Calculated properties

Compound & Space group & System & Theory & Remark & Result \\
\hline
AuInO2 & P4mm & - & SevenNet-0 (machine-learned potential) & doubtful: it includes the strain energy of another functional's geometry & E_f -0.39 eV per atom \\
LiAsO₃ & R3m & - & GW (G0W0 from PBEsol) & - & calculated smallest direct gap 3.321 eV \\
VTaC₂ & R3̄m & biaxially strained by +1% in the (0001) plane, cell otherwise fixed & PET-MAD-S 1.6 (machine-learned potential) & - & ΔE vs. the undeformed cell 3.298 meV per atom; mean in-plane stress (negative in compression) 5.176 GPa \\
HfNbAlC & P6̄m2 & - & SCAN & doubtful: it includes the strain energy of another functional's geometry & E_f -0.69 eV per atom \\
Ti₂TaAl₃ & Pmmm & +2% biaxial strain parallel to (100) & DFT (PBEsol) & - & length of lattice vector a 2.782 Å; b-axis lattice constant 4.137 Å; unit-cell parameter c 8.565 Å; calculated density 6.023 g/cm^3; average nearest-neighbor distance ⟨dNN⟩ 2.782 Å; minimum first-shell distance around Ta 2.782 Å \\
Pt₃Zn₂Al & P4/mmm & - & PET-OMat-S (machine-learned potential) & - & min. optical phonon freq. at Γ (imag. as negative) 50.31 1/cm \\
NbTiSi₂ & Cmmm & - & DFT (PBE) & - & length of lattice vector a 3.578 Å; b-axis lattice constant 4.539 Å; unit-cell parameter c 7.545 Å; calculated density 5.338 g/cm^3; average nearest-neighbor distance ⟨dNN⟩ 2.582 Å \\
SnGeSSe & - & 2D sheet, uniaxial ε = -1% along the shortest lattice translation & DFT (PBEsol) & - & ionization energy 4.56 eV \\
WRu3O8 & P2/m & +4.5% biaxial strain in the (001) plane, other dimensions held & DFT (r2SCAN) & doubtful: the average over energy may be far from the value at the Fermi level itself, and can even change the other way & D(E) averaged from about 0.4 eV below to about 0.4 eV above EF 0.596 states/eV per atom \\
RhNiCu & P3m1 & - & SevenNet-0 (machine-learned potential) & - & V/N 12.6 Å3/atom \\
trigonal Te & P3₁21 & +0.8% biaxial strain parallel to (0001) & r2SCAN+D3(BJ)-ATM & - & min. optical phonon freq. at Γ (imag. as negative) 86.04 1/cm \\
Zn₂CdO₃ & Cmc2₁ & biaxially strained by +3% in the (001) plane, cell otherwise fixed & PET-OMat-S+D3(BJ) (machine-learned potential) & - & ΔE vs. the undeformed cell 19.55 meV per atom; mean in-plane stress (negative in compression) 7.292 GPa \\